Calculated properties

Task: estimate the r²SCAN+rVV10 result for W4Se5Te3 (P3m1, trigonal) (-1.5% [1-100] uniaxial strain, lateral dimensions fixed).
Answer: mh* (harmonic average over directions) 0.997 m_e

Task: estimate the DFT-PBE result for Cs4MnAs2Cl12 (R-3m, rhombohedral).
Answer: electron band mass 0.54 m_e

Measurements on unstrained LuNi2B2C (I4/mmm) find a band gap of 0 eV (a metal, no gap).
Task: estimate the DFT-PBEsol result for lutetium nickel borocarbide (I4/mmm, tetragonal) (+3% (001) biaxial strain).
Answer: computed electronic band gap 0.00 eV

Task: estimate the HSE06@PBE result for BiBr3 (P6322) (-1.5% biaxial strain in the (0001) plane).
Answer: computed direct gap Eg,dir 2.922 eV

Task: estimate the Stillinger-Weber (force field) result for Zn8S5Se3 (P3m1).
Answer: V/N 21.0 Å3/atom

Q: What does DFT (r2SCAN) give for tantalum hemicarbide (P-31m, trigonal)?
A: The electronic density of states near the Fermi level (within about 0.2 eV) is 0.331 states/eV per atom.

Q: What does DFT (r2SCAN) give for Sn4SiGe5 (Imm2) (+3% uniaxial strain along [010])?
A: The electronic density of states near the Fermi level (within about 0.2 eV) is 0.071 states/eV per atom, the E(ε) − E(0) is 6.707 meV/atom and the σ (uniaxial, tension positive) is 2.570 GPa.

Experiment gives Sr2InSbO6 (cubic, Fm-3m) a density of 6.34 g/cm³.
Q: What does DFT-PBEsol give for Sr2InSbO6 (P4/mmm, tetragonal)?
A: The mass per unit volume is 6.150 g/cm^3, the average distance from each atom to its closest neighbor is 2.150 Å, the length of lattice vector a is 4.077 Å, the length of lattice vector c is 8.248 Å and the average Sr-site bond length (12 nearest neighbors) is 2.903 Å.

Task: estimate the DFT-PBE result for W2MoSi6 (C2/m, monoclinic).
Answer: heat of formation -0.39 eV atom⁻¹

Q: What does r²SCAN+rVV10 give for In2SeS (R3m, rhombohedral) (+2.25% [1-100]/[0001] shear strain)?
A: The computed direct gap Eg,dir is 0.852 eV.

Q: What does DFT-PBE give for Zn4Bi2S (P4/mmm, tetragonal)?
A: The mass per unit volume is 6.628 g/cm^3, the average distance from each atom to its closest neighbor is 2.789 Å, the length of lattice vector a is 5.660 Å, the length of lattice vector c is 5.564 Å and the average Bi-site bond length (6 nearest neighbors) is 2.814 Å.

Q: What does DFT-PBE give for Ge2N2O (Cmc2_1, orthorhombic) (+1.2% (100) biaxial strain)?
A: The E(ε) − E(0) is 2.092 meV/atom and the avg. in-plane stress (+ = tension) is 2.257 GPa.